First-principles data

[r2SCAN molecular dynamics] rearranged form of amorphous HfO2 with F, then modified (added HF: 6.7 per nm²), recoil ejection of HfF5 from the surface, recoil of 12.83 eV along the outward normal given to the entire HfF5 group with the ligands it shares with neighbours, 2 Hf–F and 3 F–Hf surface bonds, Hf 1.62 Å beneath the top atom, cell area 1.19 nm², 0 K, one trajectory (remark: may be off, as the trajectory didn't conserve energy well; a learned potential made the glass): potential energy change at 148.3 fs = 5.51 eV, potential energy change at 172.3 fs = 5.50 eV, potential energy change at 197.8 fs = 5.53 eV, potential energy change at 223.3 fs = 5.97 eV, potential energy change at 248.8 fs = 6.12 eV, potential energy change at 274.3 fs = 6.37 eV